tetragonal SbTeY [P4/nmm, no. 129] by DFT (r2SCAN) -> bulk modulus 64 GPa
rhombohedral NP$_3$Sr$_6$ [R-3, no. 148] by hybrid DFT (HSE06) -> calculated least direct gap 1.73 eV, calculated band gap with spin-orbit coupling 1.54 eV
tetragonal Na$_4$SSe$_2$ [P4$_2$/mcm, no. 132] by DFT (r2SCAN) -> volume 23 Å³/atom
trigonal CsSc$_3$Te$_4$ [P-3m1, no. 164] by r²SCAN+rVV10 -> mean surface energy of the equilibrium shape 0.53 J/m², share of the equilibrium shape on its main form of face 35 %, flatness of the equilibrium shape 1.19, elongation of the equilibrium shape 1, sphericity of the equilibrium shape 0.89, formation energy of a 5 nm particle -1.282 eV per atom
trigonal NbS$_{26}$Ti$_6$V$_7$ [P-3, no. 147] by hybrid DFT (HSE06) -> calculated band gap 0.0 eV
Pd18P23S13 [P1] by DFT (r2SCAN) -> net moment 0.0 μB/atom
orthorhombic Cd$_3$InLiMgO$_6$ [Fdd2, no. 43] by hybrid DFT (HSE06) -> calculated band gap 1.8 eV
MgCdZn2S4 [I-42m], (102) surface by DFT (r2SCAN) -> surface energy 0.5 J/m2
orthorhombic indium oxide (In$_2$O$_3$) [Pnma, no. 62], (110) slab by DFT (r2SCAN) -> ionization energy 5.8 eV; vs lab value: In2O3 (Ia-3): ionisation energy 8.15 eV
Y4Bi4Sn6RuWO28 [P1] by r²SCANh -> calculated band gap with spin-orbit coupling 1.17 eV, density 7.63 g/cm³
tetragonal MoO$_6$Zn$_3$ [P-42$_1$m, no. 113] by r²SCAN+rVV10 -> shear modulus 54 GPa, Young's modulus 142 GPa
tetragonal O$_5$SSeSm$_2$Zr$_2$ [I4mm, no. 107] by DFT (r2SCAN) -> shear modulus 53 GPa, Young's modulus 140 GPa